Simulation summary

Formula; System; Method; Remark; Result
LaF3(0001); ligand transfer F* + HCOOH → HCOO* + HF, which hands HCOO to a top La atom (originally bonded to 9 F), 1.33 nm² cell; rev-vdW-DF2//r2SCAN+rVV10; "r2SCAN+rVV10 missed its lab check on barriers; a lower path may exist; the saddle may be that of another motion"; "activation energy from the adsorbed state 0.52 eV; transition-state energy relative to the separated reactants -0.35 eV; energy barrier of the back reaction from the adsorbed products 0.42 eV; largest cumulative energy rise from any state to a later one on the reaction and desorption pathway 0.93 eV"
hydrogen-passivated germanium (111) surface; "reaction SiH3CH3(g) + H* → SiH2CH3* + H2(g) (exchange with a surface group; the two bonds swap partners) at a surface Ge atom, 1.25 nm² simulation cell"; rev-vdW-DF2//r2SCAN+rVV10; not checked against measurements; "activation energy from the adsorbed state 2.15 eV; transition-state energy relative to the separated reactants 1.98 eV; reverse barrier height with respect to the products in their adsorbed state 2.40 eV; max(Ej − Ei) over all states i and later states j of the reaction path, including the desorbed state 2.15 eV"
amorphous Si2N2O with 1.7 NH2, 3.4 OH and 3.4 NH per nm²; "etch step (*O)SiF3 + HF(g) + HF(g) → *OH + HF(g) + SiF4(g) (HF breaking the last Si-O back bond, with a second HF as the proton's relay; once the site has reacted with 2 HF; the site also has a dative bond to *NH2), at the Si that starts bonded to F at 1.64, F at 1.64, F at 1.67, N at 1.75 and O at 1.77 Å, whose 1.77 Å bond breaks, 1.18 nm² cell"; r2SCAN+rVV10; "this method missed its lab check on barriers; a higher saddle may lie on the way; a proton is already shared or passed in the adsorbed state; its edge-sharing tetrahedra may be unusually reactive; one patch of a glass that a learned potential made; one site of one small amorphous model; other bonds change too; the reference surface relaxed to a lower form; the relay never takes the proton; the surface is metastable, as it has a lower form"; activation energy from the adsorbed state 1.79 eV
hydroxylated (101) face of α-cristobalite (SiO2) bearing 4.9 Q³ silanols per nm²; "etch step (*O)HfF3 + H2O(g) → *OH + HfF3(OH)(g) (H2O breaking the last Hf-O back bond; once the site has reacted with 2 HF; Hf in place of the reacting Si atom; the site also has a dative bond to *OH), lateral cell size: 1.63 nm²"; rev-vdW-DF2//r2SCAN+rVV10; "r2SCAN+rVV10 missed its lab check on barriers; a higher saddle may lie on the way; a lower path may exist; the products lie above the transition state; the reference surface relaxed to a lower form; the saddle covers only part of the step"; "activation energy from the adsorbed state 1.12 eV; transition-state energy relative to the separated reactants 0.33 eV; max(E_later − E_earlier) over all pairs of states on the reaction pathway, desorption included 1.95 eV"
hydroxylated β-Ga2O3(010), with 5.8 terminal OH and 5.8 bridging OH per nm²; "reaction O-InEt2* + H2O → O-InEt(OH)* + C2H6 (co-reactant's ligand exchange; following O-H* + InEt3 → O-InEt2* + C2H6; the grafted In is bonded to one O and two OH of the surface), 1.37 nm² cell"; r2SCAN+rVV10; "this method missed its lab check on barriers; a higher saddle may lie on the way; a lower path may exist; the saddle covers only a later part of the step"; "activation energy from the adsorbed state 0.91 eV; transition-state energy relative to the separated reactants 0.09 eV"
clean GaAs(110) surface; "reaction Zn(C2H5)2(g) → ZnC2H5* + C2H5* (dissociative adsorption; ZnC2H5 goes to the As atom and C2H5 to the Ga atom) at two top atoms that face each other across a trough (bare Ga and bare As), 1.35 nm² simulation cell"; HSE06-D3(BJ)//r2SCAN+rVV10; r2SCAN+rVV10 missed its lab check on barriers; "activation energy from the adsorbed state 0.06 eV; transition-state energy relative to the separated reactants -1.08 eV; reverse activation barrier Ea(rev) 0.22 eV; energetic span δE, max(Ej − Ei) with state j after state i 0.06 eV"
bare Si(001)-2×1; reaction Ge2H6(g) → Ge2H5* + H* (dissociative adsorption) at facing atoms of two dimer rows (bare Si and bare Si), computational cell spanning 2.36 nm^2; r2SCAN+rVV10; "this method missed its lab check on barriers; a state with two lone dangling bonds may have a lower, spin-polarized form; no saddle was found; the barrier from the intact adsorbed state is unknown"; activation energy measured from the first image of the path 0.00 eV
otherwise clean Si(001)-2×1, with its top layer of Ge; "reaction CH2CH(CH3)2* → H* + CH2C(CH3)2(g) (β-hydride elimination; the group's β H atom goes to a surface Ge atom that is two bonds from its site) at the two atoms of one dimer (Ge-CH2CH(CH3)2 and Ge-H), 2.36 nm² cell"; rev-vdW-DF2//r2SCAN+rVV10; "not checked against measurements; a state with two lone dangling bonds may have a lower, spin-polarized form"; "energy barrier 1.32 eV; back-reaction barrier from the surface-bound products 0.51 eV; overall barrier Eb (biggest climb from any state to a downstream state, up to and including desorption) 1.87 eV"
clean mixed-dimer GaP(001)-2×4; "reaction Si2H6(g) → SiH3* + SiH3* (dissociative adsorption; SiH3 goes to the Ga atom and SiH3 to the P atom) at the two atoms of one dimer (bare Ga and bare P), computational cell spanning 2.36 nm^2"; rev-vdW-DF2//r2SCAN+rVV10; "r2SCAN+rVV10 missed its lab check on barriers; the path's product lies well above the lowest"; "activation energy from the adsorbed state 0.97 eV; transition-state energy relative to the separated reactants 0.59 eV; reverse activation barrier Ea,r 0.52 eV; overall barrier height, max(Ej − Ei) over all states i and later states j 0.97 eV"
NH2/NH-terminated β-Si3N4(0001) (6.0 and 6.0 nm⁻², respectively); reaction N-H* + Zr(MeCp)2Me(OMe) → N-Zr(MeCp)2(OMe)* + CH4 (first ligand exchange), computational cell spanning 1.50 nm^2; HSE06-D3(BJ)//r2SCAN+rVV10; r2SCAN+rVV10 missed its lab check on barriers; "activation energy from the adsorbed state 1.59 eV; transition-state energy relative to the separated reactants 0.74 eV; back-reaction barrier from the surface-bound products 2.17 eV; overall barrier Eb (biggest climb from any state to a downstream state, up to and including desorption) 1.59 eV"
bare Rh(111) facet; "reaction Cl* + SiMe3* → SiMe3Cl (ligand's removal by a reducing agent's fragment; following SiMe3Cl → SiMe3* + Cl*; the grafted Si is bonded to one Rh of the surface), 0.99 nm² simulation cell"; r2SCAN+rVV10; "not checked against measurements; r2SCAN+rVV10's magnetism here may be an artefact"; "reaction barrier 1.75 eV; reverse barrier height with respect to the products in their adsorbed state 0.76 eV; max(Ej − Ei) over all states i and later states j of the reaction path, including the desorbed state 1.88 eV"
otherwise H-terminated Ge(001)-(2×1); "reaction SiH2Cl2(g) → SiH2Cl* + Cl* (dissociative adsorption; SiH2Cl goes to the Ge atom and Cl to the B atom) at the two atoms of one dimer (bare Ge and bare B), 2.56 nm² simulation cell"; RPBE//r2SCAN+rVV10; r2SCAN+rVV10 missed its lab check on barriers; "activation energy from the adsorbed state 0.29 eV; transition-state energy relative to the separated reactants 0.65 eV; energetic span δE, max(Ej − Ei) with state j after state i 0.65 eV"